DFT results

- aqueous-phase scission of the silicon–oxygen bond in Si(OSiH3)2(OH)-OSiH3 (a molecular model for SiO2) by the HF2⁻ ion, 3 further explicit waters, etchant at 1 mol/L, associative path: LC-ωPBE-D3(BJ)/SMD//B3LYP-D4 (remark: this method missed its lab check; the change with temperature is unreliable) log10(k_Eyring/s⁻¹) per bond at 80 °C with 1 mol/L etchant 3.0
- H3O⁺-promoted hydrolysis of the Si–F bond of Si(OH)3-F in aqueous acid, 3 further explicit waters, etchant at 1 mol/L, associative path: ωB97M-V/C-PCM//B3LYP-D4 (remark: this method missed its lab check; the change with temperature is unreliable; probably too high, as the hydronium must stay beside the bond) log10(k_Eyring/s⁻¹) per bond at 80 °C with 1 mol/L etchant -4.1, log10(k_Eyring/s⁻¹) per bond at 160 °C with 1 mol/L etchant -2.8
- oxidation of the Si–Si bond in the silicon cluster model Si(SiH3)3–SiH3 by aqueous peracetic acid, 3 further explicit waters, etchant at 1 mol/L, one-step oxidation: LC-ωPBE-D3(BJ)/SMD//B3LYP-D4 (remark: this method missed its lab check; the change with temperature is unreliable) log10(k_Eyring/s⁻¹) per bond at 80 °C with 1 mol/L etchant -7.4
- the aqueous cleavage of the Si-N bond of Si(NH2)2-NH in the ring Si(NH2)2NH(SiH2NH)2 (a cluster model of silicon nitride) by HF with H3O⁺, 3 further explicit waters, etchant at 1 mol/L, its parts already together, associative path: r²SCAN-D4/SMD//B3LYP-D4 (remark: this method missed its lab check; the change with temperature is unreliable; probably overstates the barrier, as another protonated group would leave first; another path, with a much lower barrier, may be taken instead; ωB97M-V's Si-N barriers are far below those from measured etch rates) lg(k/s⁻¹) per bond from Eyring theory at 80 °C and c(preassociated etchant) = 1 mol/L 9.4
- oxidation of the germanium model compound Ge(GeH3)(OH)2–GeH3 at its Ge–Ge bond by the ClO⁻ anion in water, 3 further explicit waters, etchant at 1 mol/L, multistep oxidation: PBE0-D3(BJ)/SMD//B3LYP-D4 (remark: this method missed its lab check; the change with temperature is unreliable; ωB97M-V's barriers for Ge and SiGe are far above those from measured etch rates) log10(k_Eyring/s⁻¹) per bond at 80 °C with 1 mol/L etchant 0.5
- H3O⁺-promoted P–O hydrolysis of the PSG cluster model PO(OH)2-OPO(OH)2 in water, 3 further explicit waters, etchant at 1 mol/L, associative path: LC-ωPBE-D3(BJ)/SMD//B3LYP-D4 (remark: this method missed its lab check; the change with temperature is unreliable; probably too high, as the hydronium must stay beside the bond) log10(k_Eyring/s⁻¹) per bond at 80 °C with 1 mol/L etchant 0.3, log10(k_Eyring/s⁻¹) per bond at 160 °C with 1 mol/L etchant 0.7
- low-k OSG Si-O scission by HF with HCl (aqueous, cluster model Si(CH3)3-OSiH3), 3 further explicit waters, etchant at 1 mol/L, its parts already together, direct path with no adduct: ωB97M-V/C-PCM//B3LYP-D4 (remark: this method missed its lab check; the change with temperature is unreliable) lg(k/s⁻¹) per bond from Eyring theory at 80 °C and c(preassociated etchant) = 1 mol/L -0.5
- aqueous cleavage of the Al-O bond of [Al(OH)(H2O)4-OH2]²⁺ by water, 3 further explicit waters, in pure water, water exchange: PBE0-D3(BJ)/SMD//B3LYP-D4 (remark: this method missed its lab check; the change with temperature is unreliable; continuum solvation is poor at so high a charge; ωB97M-V's barriers on metals are below measured ones) log₁₀(k_TST/s⁻¹) per bond (pure H₂O, 80 °C) 8.2, log₁₀(k_TST/s⁻¹) per bond (pure H₂O, 160 °C) 9.3
- Ge–H bond cleavage in Ge(OH)3-H by HF in aqueous solution, 3 further explicit waters, etchant at 1 mol/L, associative path: ωB97M-V/C-PCM//B3LYP-D4 (remark: this method missed its lab check; the change with temperature is unreliable; ωB97M-V's barriers for Ge and SiGe are far above those from measured etch rates) log10(k_Eyring/s⁻¹) per bond at 80 °C with 1 mol/L etchant -5.9
- acid hydrolysis of the Al–O bond in the Al2O3 cluster model Al(OH)F(H2O)-OAl(OH)2(H2O) by aqueous H3O⁺, 3 further explicit waters, etchant at 1 mol/L, hydrolysis: ωB97M-V/C-PCM//B3LYP-D4 (remark: this method missed its lab check; the change with temperature is unreliable; the metal has fewer neighbors than in many solids, so may react far more easily than its film; the metal may hold too few waters; ωB97M-V's barriers on metals are below measured ones; forms with a further bridge, which can be much lower, were left out) log10(k_Eyring/s⁻¹) per bond at 80 °C with 1 mol/L etchant 0.7, log10(k_Eyring/s⁻¹) per bond at 160 °C with 1 mol/L etchant 2.6
- Si-O bond breaking by HF in the water-solvated Si(CH3)(OH)2-OSiH3 cluster model of a low-permittivity organosilicate, 3 further explicit waters, etchant at 1 mol/L, associative path: r²SCAN-D4/SMD//B3LYP-D4 (remark: this method missed its lab check; the change with temperature is unreliable) log10(k_Eyring/s⁻¹) per bond at 80 °C with 1 mol/L etchant 1.8
- aqueous oxidation of the Si-Si bond of SiH(OH)-SiH2 in the ring SiH(OH)(SiH2)4 (a cluster model of amorphous silicon) by peracetic acid, 3 further explicit waters, etchant at 1 mol/L, multistep oxidation: LC-ωPBE-D3(BJ)/SMD//B3LYP-D4 (remark: this method missed its lab check; the change with temperature is unreliable) log10(k_Eyring/s⁻¹) per bond at 80 °C with 1 mol/L etchant -2.7
- hydrolysis of Si(OSiH3)2F–OSiH3 (a cluster mimicking SiO2) at the Si–O bond promoted by H3PO4(aq), 3 further explicit waters, etchant at 1 mol/L, associative path: ωB97M-V/C-PCM//B3LYP-D4 (remark: this method missed its lab check; the change with temperature is unreliable) log10(k_Eyring/s⁻¹) per bond at 80 °C with 1 mol/L etchant -0.5, log10(k_Eyring/s⁻¹) per bond at 160 °C with 1 mol/L etchant -0.1
- H2NCH2CH2NH2-assisted aqueous reaction SiF3-N(SiH3)2 + H2O (Si–N cleavage, silicon nitride cluster model), 3 further explicit waters, etchant at 1 mol/L, associative path: LC-ωPBE-D3(BJ)/SMD//B3LYP-D4 (remark: this method missed its lab check; the change with temperature is unreliable; ωB97M-V's Si-N barriers are far below those from measured etch rates) log10(k_Eyring/s⁻¹) per bond at 80 °C with 1 mol/L etchant 6.9
- hydrolysis of the Ga–O bond in the Ga2O3 cluster model Ga(OH)F(H2O)-OGa(OH)2(H2O) by H2O in aqueous solution, 3 further explicit waters, in pure water, hydrolysis: LC-ωPBE-D3(BJ)/SMD//B3LYP-D4 (remark: this method missed its lab check; the change with temperature is unreliable; the metal has fewer neighbors than in many solids, so may react far more easily than its film; the metal may hold too few waters; ωB97M-V's barriers on metals are below measured ones; forms with a further bridge, which can be much lower, were left out) log₁₀(k_TST/s⁻¹) per bond (pure H₂O, 80 °C) 8.0, log₁₀(k_TST/s⁻¹) per bond (pure H₂O, 160 °C) 7.0
- aqueous cleavage of the Si-C bond of Si(OH)3-C2H5 (a cluster model of a low-k film, as made or after a plasma) by water, 3 further explicit waters, in pure water, dissociative path: r²SCAN-D4/SMD//B3LYP-D4 (remark: this method missed its lab check; the change with temperature is unreliable) log₁₀(k_TST/s⁻¹) per bond (pure H₂O, 80 °C) -14.9, log₁₀(k_TST/s⁻¹) per bond (pure H₂O, 160 °C) -11.4
- aqueous Si-O scission with HCl as the etching species (Si(OH)3-OSi(OH)3 cluster for SiO2), 3 further explicit waters, etchant at 1 mol/L, its parts already together, associative path: ωB97M-V/C-PCM//B3LYP-D4 (remark: this method missed its lab check; the change with temperature is unreliable) lg(k/s⁻¹) per bond from Eyring theory at 80 °C and c(preassociated etchant) = 1 mol/L 0.2
- aqueous cleavage of the Ga-O bond of [Ga(OH)3-OSi(OH)3]⁻ (a cluster model of a silicate of Ga) by F⁻, 3 further explicit waters, etchant at 1 mol/L, a path on which the metal first binds the new group: LC-ωPBE-D3(BJ)/SMD//B3LYP-D4 (remark: this method missed its lab check; the change with temperature is unreliable; continuum solvation is poor at so high a charge; the metal has fewer neighbors than in many solids, so may react far more easily than its film; the metal may hold too few waters; ωB97M-V's barriers on metals are below measured ones; forms with a further bridge, which can be much lower, were left out) log10(k_Eyring/s⁻¹) per bond at 80 °C with 1 mol/L etchant 0.9
- aqueous Ge–H oxidation of germanium, modeled as a GeH(GeH3)F-H cluster, with peracetic acid as the oxidant, 3 further explicit waters, etchant at 1 mol/L, multistep oxidation: LC-ωPBE-D3(BJ)/SMD//B3LYP-D4 (remark: this method missed its lab check; the change with temperature is unreliable; B3LYP-D4 and ωB97M-V disagree, so the saddle may be misplaced; ωB97M-V's barriers for Ge and SiGe are far above those from measured etch rates) log10(k_Eyring/s⁻¹) per bond at 80 °C with 1 mol/L etchant -11.6
- aqueous cleavage of the Si-O bond of Si(OH)2-O in the ring Si(OH)2O(SiH2O)3 (a cluster model of SiO2) by HF with H3O⁺, 3 further explicit waters, etchant at 1 mol/L, its parts already together, associative path: LC-ωPBE-D3(BJ)/SMD//B3LYP-D4 (remark: this method missed its lab check; the change with temperature is unreliable) lg(k/s⁻¹) per bond from Eyring theory at 80 °C and c(preassociated etchant) = 1 mol/L 1.6
- silicon nitride wet-etch step in which water, aided by H3PO4, cleaves the Si-N bond of the model cluster Si(NH2)2F-NHSiH3 in aqueous solution, 3 further explicit waters, etchant at 1 mol/L, associative path: r²SCAN-D4/SMD//B3LYP-D4 (remark: this method missed its lab check; the change with temperature is unreliable; probably overstates the barrier, as another protonated group would leave first; ωB97M-V's Si-N barriers are far below those from measured etch rates) log10(k_Eyring/s⁻¹) per bond at 80 °C with 1 mol/L etchant -0.9, log10(k_Eyring/s⁻¹) per bond at 160 °C with 1 mol/L etchant 1.7
- Si–C cleavage reaction Si(OH)3–CH3 + 2 HF in water (cluster model of low-k OSG), 3 further explicit waters, etchant at 1 mol/L, its parts already together, associative path: r²SCAN-D4/SMD//B3LYP-D4 (remark: this method missed its lab check; the change with temperature is unreliable) lg(k/s⁻¹) per bond from Eyring theory at 80 °C and c(preassociated etchant) = 1 mol/L -10.6
- oxidation of the Ge–H bond in the SiGe cluster model Ge(SiH3)F2–H by HO2⁻ in water, 3 further explicit waters, etchant at 1 mol/L, multistep oxidation: LC-ωPBE-D3(BJ)/SMD//B3LYP-D4 (remark: this method missed its lab check; the change with temperature is unreliable; ωB97M-V's barriers for Ge and SiGe are far above those from measured etch rates) log10(k_Eyring/s⁻¹) per bond at 80 °C with 1 mol/L etchant -8.9
- the aqueous cleavage of the Si-O bond of Si(OSiH3)2F-OSiH3 (a cluster model of SiO2) by water (helped by NH4⁺), 3 further explicit waters, etchant at 1 mol/L, associative path: ωB97M-V/C-PCM//B3LYP-D4 (remark: this method missed its lab check; the change with temperature is unreliable) log10(k_Eyring/s⁻¹) per bond at 80 °C with 1 mol/L etchant -1.1